Computed values

formula; space group; system; theory; remark; result
NbWS3Se; P3m1; neutral sulfur vacancy (site 2 of 3), periodic cell with 24 atoms; GFN1-xTB (tight binding); -; density of states within about 0.4 eV of the Fermi energy 0.533 states/eV per atom
inverse Heusler Mn2RuSi; -; neutral silicon vacancy, periodic cell with 32 atoms; DFT-PBE; doubtful; "density of states within about 0.4 eV of the Fermi energy 0.609 states/eV per atom; spin polarization P close to the Fermi level 81.12 %; net magnetic moment of the simulation cell (spin only) 12.13 μB; maximum spin magnetic moment on a single atom 2.965 μB"
AgAl5; P2/m; -; BLYP; -; density of states within about 0.4 eV of the Fermi energy 0.349 states/eV per atom
Ni2GeSi; P21/m; Co substituting for Ni (site 1 of 2), 25% Co; DFT (LDA); -; density of states within about 0.4 eV of the Fermi energy 0.300 states/eV per atom
ordered Ta0.4Nb0.6N; P-6m2; neutral nitrogen vacancy (site 3 of 3), periodic cell with 40 atoms; DFT (r2SCAN); -; density of states within about 0.4 eV of the Fermi energy 0.169 states/eV per atom
Heusler TiFe2Sn; Fm-3m; Nb substituting for Ti, 25% Nb; DFT-PBE; -; "density of states within about 0.4 eV of the Fermi energy 0.493 states/eV per atom; spin polarization P close to the Fermi level 31.90 %; net magnetic moment of the simulation cell (spin only) 0.949 μB; maximum spin magnetic moment on a single atom 0.172 μB"
AgCu5Sn2; Amm2; gold substituting for copper (site 1 of 3), 20% Au doping; LAK; -; density of states within about 0.4 eV of the Fermi energy 0.250 states/eV per atom
AuCu3-type ScIn3; Pm-3m; -; DFT (r2SCAN); -; density of states within about 0.4 eV of the Fermi energy 0.374 states/eV per atom